## moly disilicide (space group I4/mmm), brittle cleavage along a (001) sheet of V solutes occupying Mo lattice sites, C11b structure, 2.44 V per nm² or 1 per 4 primitive cells of the plane, neutral cell, cut between atomic planes 1.33 Å apart, with Si outermost on both sides, with V on the relaxed surface after cleaving
r²SCAN results
work function (of the face with V): 4.53 eV

## Pt (space group Fm-3m), (3 -1 1) surface, unreconstructed, vicinal to (100)
GGA-PBEsol results
remark: not checked against measurements
work function: 5.68 eV

## TiN (space group Fm-3m), (112) surface, unreconstructed, vicinal to Ti-ended (111), second lowest-energy edge termination in PBEsol at midway chemical potentials, whose least coordinated atom is Ti with 3 neighbours, with 0.33 more N atoms per period than the crystal and its terraces would have
GGA-PBEsol results
remark: not checked against measurements
work function: 3.93 eV
experimental value: TiN (Fm-3m): work function 4.7 eV

## cobalt disilicide (space group Fm-3m), brittle cleavage along a (111) sheet of Re solutes occupying Co lattice sites, fluorite-type structure, 2.05 Re per nm² or 1 per 4 primitive cells of the plane, neutral cell, cut between atomic planes 1.53 Å apart, with Si outermost on both sides, with Re on the relaxed surface after cleaving
r²SCAN results
work function (of the face with Re): 5.03 eV

## Ni (space group Fm-3m), (557) surface, unreconstructed, vicinal to (111)
LDA on rescaled PBEsol geometries results
remark: not checked against measurements
work function: 5.33 eV
experimental value: Ni (fcc, Fm-3m): work function 5.15 eV

## cobalt metal (20-23) (space group P6_3/mmc), unreconstructed, terrace ending in a close pair of planes, vicinal to (10-11), second lowest-energy edge termination in PBEsol, whose least coordinated atom is Co with 7 neighbours
r2SCAN+rVV10 on rescaled PBEsol geometries results
remark: not checked against measurements
work function: 4.71 eV
experimental value: Co (phase not stated): work function 5 eV (typical literature value)

## cobalt monosilicide (110) (space group P2_13), B20 structure, 15.5 Å slab, relaxed in the 1×1 cell, cut between atomic planes 0.39 Å apart, with Si outermost on both sides
r²SCAN results
remark: r2SCAN probably overstates the clean faces' magnetism
work function: 5.03 eV
experimental value: CoSi (P213): work function 4.87 eV (polycrystal)

## wolfram (833) (space group Im-3m), unreconstructed, vicinal to (211)
RPBE on rescaled PBEsol geometries results
remark: not checked against measurements
work function: 4.01 eV
experimental value: W (Im-3m): work function 4.54 eV (clean, bulk)

## elemental ruthenium (space group P6_3/mmc), brittle cleavage along a (0001) sheet of Os solutes occupying Ru lattice sites, 3.95 Os per nm² or 1 per 4 primitive cells of the plane, neutral cell, cut between atomic planes 2.13 Å apart, with Os on the relaxed surface after cleaving
r²SCAN results
work function (of the face with Os): 5.10 eV

## elemental rhodium (110) (space group Fm-3m), unreconstructed
GGA-PBEsol results
remark: not checked against measurements
work function: 4.69 eV
experimental value: work function 4.86 eV (single crystal, (110) face, recommended from several methods)

## molybdenum (space group Im-3m), brittle cleavage along a (100) sheet of In solutes occupying Mo lattice sites, 2.52 In per nm² or 1 per 4 primitive cells of the plane, neutral cell, cut between atomic planes 1.58 Å apart, with In on the relaxed surface after cleaving
r²SCAN results
remark: r2SCAN probably overstates the clean faces' magnetism
work function (of the face with In): 3.99 eV